{"formula": "gaseous BiOF", "case": "name: fluorooxobismuth", "xc": "binary-encounter-Bethe (BEB) theory on Hartree-Fock orbitals with an ωB97M-V threshold", "remark": "not checked against measurements", "σ_ion (total, electron impact, 12 eV) [Å²]": 0.191, "σ_ion (total, electron impact, 15 eV) [Å²]": 0.849, "σ_ion (total, electron impact, 20 eV) [Å²]": 2.10, "σ_ion (total, electron impact, 30 eV) [Å²]": 4.06, "σ_ion (total, electron impact, 50 eV) [Å²]": 5.81, "σ_ion (total, electron impact, 70 eV) [Å²]": 6.35}
{"formula": "one Mn atom on free-standing pristine graphene sheet under 6% biaxial tension", "case": "where it lands, in a periodic sheet of 72 atoms", "xc": "r²SCAN+rVV10", "WF, atom side [eV]": 4.11}
{"formula": "diamond cubic Si", "sg": "Fd-3m", "case": "interstitial Sc, in its lowest form at each charge", "xc": "hybrid DFT (HSE06)", "Ω_rel for q = +2 with E_F at the valence-band maximum [Å³]": 16.0, "relaxation volume at charge +2, Fermi level at the bottom of the conduction band [Å³]": 10.3, "formation energy shift per percent of tensile biaxial (001) strain, q = +2, at E_F = E_V [meV/%]": -123, "minimum ∂E_form/∂ε over orientations, uniaxial tension along [110] with lateral relaxation, charge state +2, Fermi level at E_v [meV/%]": -59, "maximum strain derivative of the defect formation energy over orientations, uniaxial tension along [110], charge state +2, Fermi level at the VBM [meV/%]": -56}
{"formula": "dissociative electron ionisation of an isolated CrCl3 molecule into CrCl2⁺, atomic chlorine and 2 outgoing electrons", "xc": "r²SCAN-D4//ωB97X-D3(BJ)", "remark": "not checked against measurements", "thermochemical reaction threshold ΔE(0 K) [eV]": 12.62}
{"formula": "otherwise H-covered (0001) surface of 4H-SiC", "case": "reaction CH3* → CH3(g) (desorption of a radical) at a surface Si atom, a neighbouring Si bears H, 0.98 nm² cell", "xc": "r²SCAN+rVV10", "length of the Si-C bond before it breaks [Å]": 1.87}
{"formula": "SiHCl3(ads) → SiCl3(ads) + H(ads) on C54-TiSi2(131) (Si/Ti termination, a < b < c)", "xc": "rev-vdW-DF2", "remark": "this method missed its lab check; further bonds break past the saddle", "activation energy (E_a) relative to the adsorbed reactant state [eV]": 0.16, "saddle-point energy with respect to the gaseous reactant [eV]": -0.82}
{"formula": "amorphous phase of In-Ga-Zn-O with 1:1:4 cation stoichiometry", "case": "Zn atom (bonded to 4 O; to 5 O without the defect; 3.95 Å from the defect) at an O vacancy holding two H (charge 0; as two H on metals; the missing O was bonded to 2 Ga and 1 Zn; nearest metals Zn at 1.9 Å, Ga at 1.9 Å, Ga at 2.1 Å, Ga at 3.0 Å and Ga at 3.1 Å)", "xc": "LAK on r²SCAN geometries", "remark": "such values missed their lab check; a learned potential made the glass; includes a lasting rearrangement of the glass", "⁶⁷Zn quadrupolar coupling constant C_Q [MHz]": -29.1}
{"formula": "α-AlF3(01-12) with one added AlF3 unit", "case": "ligand transfer F* + BBr3 → Br* + BFBr2, which hands Br to the added Al atom (originally bonded to 5 F), 1.92 nm² cell", "xc": "ωB97M-V//r²SCAN+rVV10", "remark": "r2SCAN+rVV10 missed its lab check on barriers; the barrier may be largely the molecule's release from another site", "ΔE‡ relative to the adsorbed state [eV]": 0.82, "E_TS − E_separated reactants [eV]": 0.09, "reverse activation energy from the adsorbed products [eV]": 1.20, "effective barrier including desorption, defined as the largest rise from any state to a later state [eV]": 0.82}
{"formula": "SiH adsorbed on the Si-terminated Mo3Si(110) surface", "xc": "optB88-vdW//rev-vdW-DF2", "remark": "the same calculation in rev-vdW-DF2 missed its lab check; some starts fell apart, so it may be short-lived", "formation energy relative to SiH4(g) and H2(g) [eV]": -0.55}
{"formula": "Be interstitial in a-WN", "case": "relaxed from the largest voids, mean over sites", "xc": "PBEsol on r²SCAN geometries", "remark": "not checked against measurements; a learned potential made the glass; the glass settled further at some sites", "solution energy with respect to elemental bulk Be [eV]": -0.92}
{"formula": "clean RuAl(110)", "case": "surface Ru atom (bonded to 6 Al and 4 Ru, and to O of the adsorbate; 0.1 Å above the adsorbate-free surface's top heavy atom) beside intact adsorbed CO2, coverage 1.00 per nm²", "xc": "r²SCAN ΔSCF on r²SCAN+rVV10 geometries", "remark": "its lab check passed, but had no case like this", "ruthenium 3d5/2 core-electron binding energy shift (ΔCEBE) from the same level in the substrate [eV]": 0.20, "Ru 3d5/2 CLS in the initial-state approximation, relative to the substrate peak [eV]": 0.34, "relaxation contribution to the Ru 3d5/2 chemical shift with respect to the substrate peak [eV]": -0.14}
{"formula": "slab model of the antipolar orthorhombic Pbca HfO2 (001) surface (free-standing, 2 cation layers)", "case": "indexed on a 10.0 × 5.2 × 5.0 Å cell, bare", "xc": "r²SCAN on r²SCAN+rVV10 geometries", "remark": "not checked against measurements", "parent-crystal ΔE vs. bulk monoclinic (P21/c) [meV per cation]": 44.1}
{"formula": "a 4-atom Ag cluster on hydroxylated α-Al2O3(0001), with 15.3 bridging OH per nm²", "case": "lowest form found, unreacted with the surface", "xc": "rev-vdW-DF2", "remark": "the same calculation in r2SCAN+rVV10 missed its lab check", "E_b = [n E_adatom/slab − E_cluster/slab − (n − 1) E_slab]/n [eV]": 1.04, "ΔE for detaching one adatom to infinite separation on the surface [eV]": 1.73, "formation energy per atom relative to the bulk metal [eV]": 1.25, "energy released per atom on forming the adsorbed cluster from free gas-phase atoms (positive if exothermic) [eV]": 1.52, "splitting energy into 2-atom + 2-atom adsorbed clusters [eV]": 0.75}
{"formula": "CHCO* → CH* + CO* on Pt(111)", "xc": "r²SCAN+rVV10//rev-vdW-DF2", "remark": "not checked against measurements", "reaction energy relative to isolated adsorbed species, without coadsorbate interactions [eV]": -1.16}
{"formula": "the asymmetric 60° grain boundary (-9 3 4)/(-5 -1 20) in C11b WSi2", "xc": "LAK + Landauer transport", "remark": "the same calculation in r2SCAN missed its lab check on pure metals' clean boundaries; a form of nearly equal energy has another resistance; sensitive to the cell, as the crystal has few channels", "specific resistance (resistance × area) [fΩ m²]": 15.5, "1 − T̄ for electrons incident from the (-9 3 4) grain (T̄ = mean transmission probability) [%]": 66.6, "1 − T̄ for electrons incident from the (-5 -1 20) grain (T̄ = mean transmission probability) [%]": 70.2, "Landauer conductance per unit area [×10¹⁵ S/m²]": 0.04425}
{"formula": "silanol-terminated SiO2 (α-cristobalite, (101) face) with 4.9 single ≡Si–OH sites per nm²", "case": "surface O atom (bonded to Si, and to Si of the adsorbate; 0.4 Å below the adsorbate-free surface's top heavy atom) beside the adsorbed product of the step Si-O-H* + HfCl4 → Si-O-HfCl3* + HCl (earlier: SiCl4 binds at O-H and loses Cl as HCl, then H2O replaces the grafted group's Cl with OH, releasing HCl (three times)), coverage 0.61 per nm²", "xc": "HSE06 ΔSCF on r²SCAN+rVV10 geometries", "remark": "its lab check passed, but had no case like this; the product may have lower forms", "O 1s binding energy (referenced to the vacuum level of the adsorbate-free surface, calibrated to one measured line) [eV]": 537.80, "oxygen 1s core-electron binding energy shift (ΔCEBE) from the same level in the substrate [eV]": -0.15}
{"formula": "amorphous phase of In-Ga-Zn-O with 1:2:1 cation stoichiometry", "case": "Zn atom (bonded to 4 O; to 5 O without the defect; 2.53 Å from the defect) at an O vacancy holding one H (charge +1; as H on metal; the missing O was bonded to 1 In, 1 Ga and 1 Zn; nearest metals Ga at 1.8 Å, In at 2.1 Å, Zn at 2.5 Å, Ga at 2.8 Å and Zn at 3.4 Å)", "xc": "HSE06 on r²SCAN geometries", "remark": "such values missed their lab check; a learned potential made the glass", "⁶⁷Zn quadrupolar coupling constant C_Q [MHz]": -30.8}
{"formula": "hydrogen-covered Al0.25Ga0.75N(000-1)", "case": "reaction Mg(C5H5)2(g) + H* → MgC5H5* + C5H6(g) (exchange with a surface group; the molecule's C atom bonds to the surface group's H atom, and the rest of the molecule stays on the surface) at a surface N atom, H on three top atoms in four, 1.04 nm² cell", "xc": "transition-state theory on ωB97M-V//r²SCAN+rVV10", "remark": "not checked against measurements; crowded by its periodic images; one random arrangement of the alloy", "log₁₀ of the first-order rate constant for crossing the barrier from an intermediate, in s⁻¹, at 700 °C": 4.6, "log₁₀ of the first-order rate constant for crossing the barrier from an intermediate, in s⁻¹, at 900 °C": 6.0, "log₁₀ of the first-order rate constant for crossing the barrier from an intermediate, in s⁻¹, at 1100 °C": 6.9}
{"formula": "amorphous phase of In-Ga-Zn-O with 1:3:6 cation stoichiometry", "case": "Zn atom (bonded to 4 O at 1.97 to 2.02 Å), defect-free, quenched sample 2", "xc": "r²SCAN with semicore states", "remark": "such values missed their lab check; a learned potential made the glass", "⁶⁷Zn quadrupolar coupling constant C_Q [MHz]": 18.3}
{"formula": "bare TiN(100)", "case": "MoO2Cl2 adsorbed on a full inhibitor layer of CF3COOH (bound by CF3COOH → C2O2F3* + ½ H2; 5.6 per nm²), less one molecule per cell,, 1.78 nm² cell", "xc": "rev-vdW-DF2//r²SCAN+rVV10", "remark": "not checked against measurements", "E_ads of the molecule (negative = bound) [eV]": -1.30}
{"formula": "CH3CHCCCH2 adsorbed at the Ru/Si-terminated (110) face of CsCl-type RuSi", "xc": "rev-vdW-DF2", "remark": "this method missed its lab check", "chemisorption or physisorption energy (negative if bound) [eV]": -2.47, "formation energy relative to CH4(g) and H2(g) [eV]": 4.99}
{"formula": "the aqueous cleavage of the Si-O bond of Si(NH2)3-OSiH3 (a cluster model of silicon oxynitride) by water", "case": "3 further explicit waters, in pure water, associative path", "xc": "r²SCAN-D4/SMD//B3LYP-D4", "remark": "this method missed its lab check; in ωB97M-V/SMD it lies below a neighboring minimum, so is no barrier from that side", "ΔG(separated reactants → TS2) at 25 °C with 2 H transfers in TS2 [kJ mol⁻¹]": 48.2}
{"formula": "wurtzite ZnO", "case": "iron on the zinc site, charge +1, 5 unpaired electrons, no free-carrier scattering, 1e20 defects/cm³", "xc": "PBEsol (partly with r²SCAN force constants) + T-matrix and Boltzmann transport", "remark": "the same calculation in r2SCAN missed its lab check on dopants that give free carriers; the defect's scattering is probably a little low; leaves out scattering by the defect's spin or reorientation", "mean defect-induced phonon scattering rate at 1.5 THz [ns⁻¹]": 0.28, "mean defect-induced phonon scattering rate at 2 THz [ns⁻¹]": 1.0, "mean defect-induced phonon scattering rate at 3 THz [ns⁻¹]": 11, "mean defect-induced phonon scattering rate at 4 THz [ns⁻¹]": 18}
{"formula": "pair of neutral Ar and Tc atoms in vacuum", "case": "lowest electronic state found, head-on collision, by centre-of-mass energy", "xc": "scalar-relativistic MP2", "remark": "not checked against measurements", "r_min(E = 1 eV) [Å]": 2.349, "r_min(E = 3 eV) [Å]": 1.977, "r_min(E = 10 eV) [Å]": 1.621, "r_min(E = 30 eV) [Å]": 1.335, "r_min(E = 100 eV) [Å]": 1.038, "r_min(E = 300 eV) [Å]": 0.805}
{"formula": "zinc blende SiGe", "case": "silicon vacancy paired with the hydrogen interstitial, an ordered alloy, charge +1, C3v symmetry, atom: the defect's H, with 1 Ge as neighbours", "xc": "DFT (r2SCAN)", "remark": "a nearby empty level may soften the modes too much; the cell may be too small", "largest eigenvalue of the on-site force-constant matrix (all other atoms held fixed) [eV/Å²]": 14.4, "intermediate principal value of the onsite force-constant tensor Φ_ii (all other atoms clamped) [eV/Å²]": 1.04, "on-site force constant along the softest direction (all other atoms fixed) [eV/Å²]": 1.01}
{"formula": "TiO2 in the rutile structure", "case": "(001) film strained 50% of the way to the lattice of IrO2, space group P42/mnm", "xc": "DFT-LDA", "remark": "not checked against measurements", "strain energy relative to the unstrained cell [meV per formula unit]": 11.3, "mean in-plane stress (positive for tension) [GPa]": -5.1, "biaxial strain ε (ε > 0 for tension) [%]": -1.23}
{"formula": "Ru-Ti compound RuTi", "sg": "No. 221", "case": "cobalt on the titanium site", "xc": "optB86b-vdW on r²SCAN geometries", "remark": "not checked against measurements", "defect formation energy of dissolved Co, chemical potentials fixed by bulk Co and bulk Ti [eV]": 2.14}
{"formula": "Ca-Pd compound Ca5Pd2", "sg": "No. 15", "case": "r2SCAN structure, axes b < c < a", "xc": "r²SCAN with spin–orbit coupling + Boltzmann transport with a constant mean free path", "remark": "the same calculation in r2SCAN missed its lab check", "direction-averaged ordinary low-field Hall coefficient R_H at 295 K (negative for electrons) [×10⁻¹⁰ m³/C]": -3.59}
{"formula": "the gas-phase protolysis BCl3 + (CH3)2NNH2 → BCl2NHN(CH3)2 + HCl", "xc": "ωB97X-D3(BJ)", "R_B–Cl (reacting bond in reactant 1) [Å]": 1.74, "B-Cl Mayer BO (reacting bond, reactant 1)": 1.33, "Hirshfeld charge q_B in reactant 1 [e]": 0.16, "H–N bond length (reacting bond, second reactant) [Å]": 1.01, "Mayer bond order of the reacting H-N bond in the second reactant": 0.99}
{"formula": "decomposition of surface-bound Al(CH3O)(CH3)2 to surface-bound Al(CH3O)(CH3) and CH3 on aluminum-terminated Al3Ta(110)", "xc": "r²SCAN+rVV10//rev-vdW-DF2", "remark": "this method puts whole depositions too far uphill", "reaction energy relative to isolated adsorbed species, without coadsorbate interactions [eV]": 0.34}
{"formula": "gas-phase reaction GeF4(CO) → GeF4 + CO", "xc": "CCSD(T)//PBE0-D3(BJ)", "remark": "not checked against measurements; a ligand is only loosely held", "bond dissociation enthalpy, ΔH_298 [kJ mol⁻¹]": 4.9}
{"formula": "cadmoselite (CdSe)", "case": "phosphorus on the cadmium site", "xc": "DD-RSH-CAM", "shortest P–Se bond length, q = +3 [Å]": 2.23, "displacement of P from the lattice site in charge state +3 [Å]": 0.01, "shortest P–Se bond length, q = +1 [Å]": 2.30, "displacement of P from the lattice site in charge state +1 [Å]": 1.61, "shortest P–Se bond length, q = 0 [Å]": 2.45, "displacement of P from the lattice site in charge state 0 [Å]": 0.63}